r2SCAN molecular dynamics gives one impact of a neutral 25 eV Ar atom on Si-CH3-capped amorphous SiO2 with 4.1 groups per nm² (incident along the normal, aimed at a point 0.1 Å from the middle of the widest gap between the top atoms, on a line that passes 1.83 Å from O 1.7 Å below the top and 1.53 Å from O 2.5 Å below the top, slab at 0 K, depths below the host's highest atom, negative above it) (remark: one trajectory, not a mean; a learned potential made the glass) a projectile nearest-neighbour distance after 1.2 fs of 3.34 Å, a projectile nearest-neighbour distance after 7.1 fs of 2.93 Å, a projectile nearest-neighbour distance after 13 fs of 2.62 Å, a projectile nearest-neighbour distance after 19 fs of 2.39 Å, a projectile nearest-neighbour distance after 25.2 fs of 2.11 Å and a projectile nearest-neighbour distance after 31.7 fs of 2.02 Å. r2SCAN molecular dynamics predicts that one impact of a neutral 25 eV Ar atom on (110) face of tungsten, initially clean, with 14.2 F per nm² added (incident along the normal, on a line that passes 1.68 Å from F 1.6 Å above the top and 1.37 Å from F 1.3 Å above the top, slab at 0 K, depths below the host's highest atom, negative above it) (remark: one trajectory, not a mean) has a projectile nearest-neighbour distance after 1.2 fs of 3.24 Å, a projectile nearest-neighbour distance after 7.1 fs of 2.71 Å, a projectile nearest-neighbour distance after 13 fs of 2.25 Å, a projectile nearest-neighbour distance after 19.1 fs of 1.87 Å, a projectile nearest-neighbour distance after 27.1 fs of 1.87 Å and a projectile nearest-neighbour distance after 38.5 fs of 2.00 Å. r2SCAN molecular dynamics gives one impact of a neutral 35 eV Ar atom on structurally rearranged amorphous Si3N4 surface bearing NH2 and NH groups (incident along the normal, on a line that passes 1.12 Å from N 4.2 Å below the top and 0.41 Å from Si 5.2 Å below the top, slab at 0 K, depths below the host's highest atom, negative above it) (remark: one trajectory, not a mean; a learned potential made the glass) a projectile nearest-neighbour distance after 256.9 fs of 3.09 Å. r2SCAN molecular dynamics predicts that one impact of a neutral 15 eV Ar atom on one-layer-thick 2D WS2 (incident along the normal, aimed at a point 0.1 Å from the highest atom, which is S, on a line that passes 0.10 Å from S at the top and 1.73 Å from W 1.6 Å below the top, slab at 0 K, depths below the host's highest atom, negative above it) (remark: one trajectory, not a mean) has a projectile nearest-neighbour distance after 81.5 fs of 2.44 Å, a projectile nearest-neighbour distance after 96.8 fs of 2.97 Å and a projectile nearest-neighbour distance after 110.6 fs of 3.74 Å. r2SCAN molecular dynamics predicts that one impact of a neutral 25 eV Cl atom on bare a-InGaZnO4 surface (incident along the normal, on a line that passes 0.86 Å from O 2.0 Å below the top and 1.02 Å from Zn 2.0 Å below the top, slab at 0 K, depths below the host's highest atom, negative above it) (remark: one trajectory, not a mean; a learned potential made the glass) has a projectile nearest-neighbour distance after 0.8 fs of 3.84 Å, a projectile nearest-neighbour distance after 6.1 fs of 3.23 Å, a projectile nearest-neighbour distance after 11.5 fs of 2.63 Å, a projectile nearest-neighbour distance after 16.8 fs of 2.06 Å, a projectile nearest-neighbour distance after 22.5 fs of 1.59 Å and a projectile nearest-neighbour distance after 25.6 fs of 1.45 Å. r2SCAN molecular dynamics predicts that one impact of a neutral 35 eV Ar atom on initially clean buckled-dimer Si(100)-p(2×2) with 13.5 F atoms added per nm² (incident along the normal, aimed at a point 0.1 Å from the highest Si atom, on a line that passes 1.30 Å from F 0.8 Å above the top and 1.50 Å from F 0.6 Å above the top, slab at 0 K, depths below the host's highest atom, negative above it) (remark: one trajectory, not a mean) has a projectile nearest-neighbour distance after 1 fs of 3.23 Å, a projectile nearest-neighbour distance after 6 fs of 2.65 Å, a projectile nearest-neighbour distance after 11 fs of 2.13 Å, a projectile nearest-neighbour distance after 16.4 fs of 1.77 Å, a projectile nearest-neighbour distance after 21.8 fs of 1.46 Å and a projectile nearest-neighbour distance after 27.8 fs of 1.80 Å. r2SCAN molecular dynamics gives one impact of a neutral 5 eV H atom on bare Si0.5Ge0.5(100)-p(2×2) with asymmetric dimers (incident along the normal, on a line that passes 0.80 Å from Ge at the top and 1.81 Å from Ge 1.5 Å below the top, slab at 0 K, depths below the host's highest atom, negative above it) (remark: one trajectory, not a mean) a projectile nearest-neighbour distance after 0.3 fs of 3.16 Å, a projectile nearest-neighbour distance after 2.3 fs of 2.56 Å, a projectile nearest-neighbour distance after 4.2 fs of 1.96 Å, a projectile nearest-neighbour distance after 6 fs of 1.38 Å, a projectile nearest-neighbour distance after 7.7 fs of 1.04 Å and a projectile nearest-neighbour distance after 8.4 fs of 1.12 Å. r2SCAN molecular dynamics gives one impact of a neutral 25 eV Ar atom on a-Al2O3 with F (reconstructed) (incident along the normal, on a line that passes 0.41 Å from Al 1.6 Å below the top and 1.94 Å from O 0.8 Å below the top, slab at 0 K, depths below the host's highest atom, negative above it) (remark: one trajectory, not a mean; a learned potential made the glass) a projectile nearest-neighbour distance after 1.2 fs of 3.30 Å, a projectile nearest-neighbour distance after 7.1 fs of 3.11 Å, a projectile nearest-neighbour distance after 13 fs of 2.57 Å, a projectile nearest-neighbour distance after 19 fs of 1.96 Å, a projectile nearest-neighbour distance after 25.4 fs of 1.54 Å and a projectile nearest-neighbour distance after 28.3 fs of 1.59 Å.